| crystal | case | theory | remark | result |
|---|---|---|---|---|
| single Sr atom on freestanding pristine monolayer 1H-TaS2 | - | rev-vdW-DF2 | not checked against measurements | out-of-plane migration barrier through the layer from the landing site 6.52 eV |
| TaCl5 adsorbed on chlorinated rutile TiO2(110), with 2.6 terminal Cl and 2.6 bridging Cl per nm² | coverage 0.87 per nm², intact | HSE06-D3//r2SCAN+rVV10 | not checked against measurements; depends on the slab's thickness | binding energy to the surface (negative if bound) -1.36 eV |
| wurtzite zinc oxide | (V_O–V_Zn) defect complex, charge +2, spin 1, about Cs symmetry, nucleus: O with 4 Zn at 1.95 to 1.98 Å, 3.04 Å from the atom with the most spin, mean of 2 alike, the higher in isotropic coupling's size of 2 such | r2SCAN on HSE06 geometries | - | e²qQ/h for ¹⁷O -0.70 MHz; net spin within the atom's Voronoi cell 0.045 electrons |
| aqueous-phase reaction between NH2OH and SiF2(OH)(OSiH3) forming SiF2(OH)(ONH2) and SiH3(OH) | non-ionized species at 1 mol·L⁻¹ in pure water, solvent not modeled explicitly | ωB97M-V/C-PCM//B3LYP-D4 | checked against only a few measurements | Gibbs free energy of reaction at 25 °C 23.7 kJ mol⁻¹ |